DFT results

| Compound | Symmetry | observed | Functional | Result |
|---|---|---|---|---|
| FeGeOTe | P2_12_12_1 | - | r2SCAN shifted to the HSE06 gap | refractive index at 589 nm (along a) 2.99; refractive index at 589 nm (along b) 3.28; refractive index at 589 nm (along c) 3.18 |
| C14H14Cl2N2O4 | P-1 | - | r2SCAN+rVV10 shifted to the HSE06 gap | refractive index at 589 nm (at 42° from a) 1.68; refractive index at 589 nm (at 48° from b) 1.74; refractive index at 589 nm (at 35° from c) 1.77 |
| Fe2PdBr8 | C2/m | - | r2SCAN+U+rVV10 shifted to the HSE06 gap | refractive index at 589 nm (along b) 2.18; refractive index at 589 nm (at 29° from c) 2.25; refractive index at 589 nm (at 33° from a) 2.47 |
| diyttrium dioxide sulfide (Y2O2S) | P6_3/mmc | Y2O2S (P-3m1): refractive index = 2.16 | r2SCAN shifted to the HSE06 gap | refractive index at 589 nm (across c) 2.20; refractive index at 589 nm (along c) 2.21 |
| Eu2BrClF2 | P4mm | - | r2SCAN shifted to the HSE06 gap | refractive index at 589 nm (across c) 1.86; refractive index at 589 nm (along c) 1.81 |
| SrCaMgSbAs | Cmc2_1 | - | r2SCAN+rVV10 shifted to the HSE06 gap | refractive index at 589 nm (along a) 3.46; refractive index at 589 nm (along b) 3.43; refractive index at 589 nm (along c) 3.33 |
| C6H5F3N2OS | Pnma | - | r2SCAN+rVV10 shifted to the HSE06 gap | refractive index at 589 nm (along a) 1.88; refractive index at 589 nm (along b) 1.54; refractive index at 589 nm (along c) 1.96 |
| Ca6Co(CN2)2N3 | P2_12_12 | - | r2SCAN shifted to the HSE06 gap | refractive index at 589 nm (along a) 2.38; refractive index at 589 nm (along b) 2.21; refractive index at 589 nm (along c) 2.70 |
| YAuTe2 | Ima2 | - | r2SCAN+rVV10 shifted to the HSE06 gap | refractive index at 589 nm (along a) 3.04; refractive index at 589 nm (along b) 3.47; refractive index at 589 nm (along c) 4.49 |
| Rb2InBr3 | C2/c | - | r2SCAN+rVV10 shifted to the HSE06 gap | refractive index at 589 nm (at 47° from a) 1.90; refractive index at 589 nm (at 29° from c) 1.90; refractive index at 589 nm (along b) 1.97 |
| C15H11NS | Cmc21 | - | r2SCAN+rVV10 shifted to the HSE06 gap | refractive index at 589 nm (along a) 2.13; refractive index at 589 nm (along b) 2.07; refractive index at 589 nm (along c) 1.69 |
| Rb2PtSeS | Imm2 | - | r2SCAN+rVV10 shifted to the HSE06 gap | refractive index at 589 nm (along a) 2.82; refractive index at 589 nm (along b) 2.06; refractive index at 589 nm (along c) 2.42 |
| ordered Rb1.5Na0.5AgH3 | P-3m1 | - | r2SCAN shifted to the HSE06 gap | refractive index at 589 nm (across c) 1.85; refractive index at 589 nm (along c) 1.80 |
| vanadium dioxide fluoride (VO2F) | P2_12_12_1 | - | r2SCAN shifted to the HSE06 gap | refractive index at 589 nm (along a) 2.09; refractive index at 589 nm (along b) 2.29; refractive index at 589 nm (along c) 2.30 |
| Tb7RhBr12 | R-3 | - | r2SCAN+rVV10 shifted to the HSE06 gap | refractive index at 589 nm (across c) 1.95; refractive index at 589 nm (along c) 2.30 |
| BiGa2CrO6 | C2/c | - | r2SCAN+U shifted to the HSE06 gap | refractive index at 589 nm (at 9° from a) 2.08; refractive index at 589 nm (along b) 2.16; refractive index at 589 nm (nearly perpendicular to the ab plane) 2.20 |
| Cs2NaLuBi2 | Ibam | - | r2SCAN+rVV10 shifted to the HSE06 gap | refractive index at 589 nm (along a) 3.22; refractive index at 589 nm (along b) 3.20; refractive index at 589 nm (along c) 4.13 |
| Bi2Cu2HfO4S2 | I4/mmm | - | r2SCAN shifted to the HSE06 gap | refractive index at 589 nm (across c) 3.26; refractive index at 589 nm (along c) 3.23 |
| GdPtF7 | P2_1/c | - | r2SCAN shifted to the HSE06 gap | refractive index at 589 nm (along b) 1.65; refractive index at 589 nm (nearly perpendicular to the ab plane) 1.65; refractive index at 589 nm (at 8° from a) 1.66 |
| CsLaTe2 | R-3m | - | r2SCAN shifted to the HSE06 gap with spin–orbit coupling | refractive index at 589 nm (across c) 2.76; refractive index at 589 nm (along c) 2.54 |
| hilgardite-type Eu2B5O9Br | - | - | r2SCAN shifted to the HSE06 gap | refractive index at 589 nm (along a) 1.73; refractive index at 589 nm (along b) 1.74; refractive index at 589 nm (along c) 1.71 |
| C4H12Cu3N20 | P-1 | - | r2SCAN+rVV10 shifted to the HSE06 gap | refractive index at 589 nm (at 28° from b) 1.78; refractive index at 589 nm (at 34° from a) 2.00; refractive index at 589 nm (at 57° from a) 2.32 |
| Na2V(SO4)F3 | P-1 | - | r2SCAN+U shifted to the HSE06 gap | refractive index at 589 nm (at 52° from c) 1.53; refractive index at 589 nm (at 37° from a) 1.55; refractive index at 589 nm (at 43° from b) 1.57 |
| CdThV2O8 | I-4m2 | - | r2SCAN shifted to the HSE06 gap | refractive index at 589 nm (across c) 2.07; refractive index at 589 nm (along c) 2.23 |
| LaRhSe3 | Pnma | - | r2SCAN shifted to the HSE06 gap | refractive index at 589 nm (along a) 3.81; refractive index at 589 nm (along b) 3.68; refractive index at 589 nm (along c) 3.42 |
| C12H19N3O5 | C2 | - | r2SCAN+rVV10 shifted to the HSE06 gap | refractive index at 589 nm (along b) 1.54; refractive index at 589 nm (nearly perpendicular to the bc plane) 1.68; refractive index at 589 nm (at 10° from c) 1.79 |
| LaFeTeO6 | P-31c | - | r2SCAN+U shifted to the HSE06 gap | refractive index at 589 nm (across c) 2.00; refractive index at 589 nm (along c) 1.94 |
| ordered Cs1.5K0.5CuCl3 | P-3m1 | - | r2SCAN+rVV10 shifted to the HSE06 gap | refractive index at 589 nm (across c) 1.59; refractive index at 589 nm (along c) 1.55 |
| CaV2O5 | Cmcm | - | r2SCAN+U shifted to the HSE06 gap | refractive index at 589 nm (along a) 1.84; refractive index at 589 nm (along b) 2.03; refractive index at 589 nm (along c) 1.87 |
| Li2YNpS4 | P2/m | - | r2SCAN shifted to the HSE06 gap | refractive index at 589 nm (at 10° from a) 2.48; refractive index at 589 nm (at 10° from c) 2.74; refractive index at 589 nm (along b) 3.04 |
| MnAl2I8 | C2/m | - | r2SCAN+U+rVV10 shifted to the HSE06 gap | refractive index at 589 nm (along b) 2.06; refractive index at 589 nm (at 18° from a) 2.12; refractive index at 589 nm (at 16° from c) 2.14 |
| La3ONSe2 | C2/m | - | r2SCAN shifted to the HSE06 gap | refractive index at 589 nm (at 15° from c) 2.54; refractive index at 589 nm (along b) 2.57; refractive index at 589 nm (at 20° from a) 2.60 |